VMn2Se3 (space group Pm), Cr at the Mn position (8-fold site), substitution level 1/8
functional: GGA-PBEsol
remark: doubtful: the moment doesn't fit the electron count, so bands are partly filled on this k-mesh
calculated gap between filled and empty levels: 0.000 eV

Sn2As2Te5 (space group P-3m1), Bi at the Te position (next to 3 As), substitution level 1/20
functional: rVV10
calculated gap between filled and empty levels: 0.000 eV

Zr2PdS4 (space group I4_1/amd), neutral S self-interstitial, 28-atom simulation cell
functional: GGA-PBEsol
calculated gap between filled and empty levels: 0.000 eV

In5GaP4Sb2 (space group P3m1), neutral In vacancy (site 3 of 5), 36-atom simulation cell
functional: HSEsol
remark: doubtful
calculated gap between filled and empty levels: 0.000 eV
net spin moment of the cell: 0.496 μB
largest spin moment on one atom: 0.035 μB

rock-salt GaN (space group Fm-3m), Co substituting for Ga, 12.5% Co
functional: DFT-LDA
calculated gap between filled and empty levels: 0.000 eV

Ag2TlAlS4 (space group I-4)
functional: HSE06 hybrid DFT
calculated gap between filled and empty levels: 1.573 eV

CdZn2O3 (space group Pm), Al at the Zn position (site 2 of 4), substitution level 1/8
functional: DFT-LDA
calculated gap between filled and empty levels: 0.000 eV

distrontium stannate (Sr2SnO4) (space group P4_2/ncm), Ge at the O position (site 1 of 3), substitution level 1/16
functional: HSE06 hybrid DFT
calculated gap between filled and empty levels: 0.000 eV

Sr2CaIn2As4 (space group P-1)
functional: DFT-LDA
calculated gap between filled and empty levels: 0.113 eV

AgHg2InTe4 (space group I-42m), Al at the Hg position, substitution level 1/8
functional: DFT-LDA
calculated gap between filled and empty levels: 0.000 eV

In3Ga5P8 (space group Cm), Ge at the Ga position (site 2 of 5), substitution level 1/15
functional: GGA-PBEsol
calculated gap between filled and empty levels: 0.000 eV

VAl2B2O7 (space group R32), W at the vanadium position, substitution level 1/4
functional: MN15
calculated gap between filled and empty levels: 3.009 eV
net spin moment of the cell: 11 μB
largest spin moment on one atom: 2.617 μB

Sn5Ge7Si4 (space group P3m1)
functional: HISS
calculated gap between filled and empty levels: 0.000 eV

K2Cu3Ge5O14 (space group P-1), Pb substituting for Ge (site 3 of 3), 1 in 5
functional: MS0
calculated gap between filled and empty levels: 1.077 eV

PbCd3S4 (space group Pm), neutral Cd vacancy (site 1 of 3), 32-atom simulation cell
functional: DSH
calculated gap between filled and empty levels: 1.193 eV
net spin moment of the cell: 2 μB
largest spin moment on one atom: 0.629 μB

W2Fe3Al2 (space group R3m), Mn at the Fe position (site 1 of 3), substitution level 1/12
functional: GGA-PBEsol
calculated gap between filled and empty levels: 0.000 eV